DFT results

Compound & System & Functional & Remark & ⁶⁷Zn NMR quadrupolar coupling parameter C_Q [MHz] \\
\hline
low-density a-InGaZnO$_{4}$ model with ρ = 5.53 g·cm⁻³ & Zn atom (bonded to 4 O; 3.84 Å from the defect) at an O vacancy holding two H (charge +2; as one H on metal and a hydroxyl; the missing O was bonded to 1 In and 2 Ga; nearest metals Ga at 1.7 Å, In at 2.2 Å, Ga at 2.5 Å, Zn at 3.0 Å and Ga at 3.5 Å) & HSE06 on r²SCAN geometries & such values missed their lab check; a learned potential made the glass & 27.2 \\
a-InZnO (In:Zn = 1:3) & Zn atom (bonded to 5 O at 1.91 to 2.40 Å), defect-free, quenched sample 4 & LAK on r²SCAN geometries & such values missed their lab check; a learned potential made the glass & -24.0 \\
amorphous In-Ga-Zn oxide (In:Ga:Zn = 1:1:2) & Zn atom (bonded to 4 O at 1.88 to 2.03 Å), defect-free, quenched sample 6 & LAK on r²SCAN geometries & such values missed their lab check; a learned potential made the glass & -26.6 \\